MACE-MPA-0 (machine-learned potential) gives V3PdCu (I4mm) an arithmetic mean of the Voigt and Reuss shear moduli of 57.73 GPa, a Hill-averaged Young's modulus of 155.8 GPa, a c11 of 225.2 GPa, a c12 of 154.2 GPa, a c13 of 144.0 GPa and a c33 of 214.5 GPa.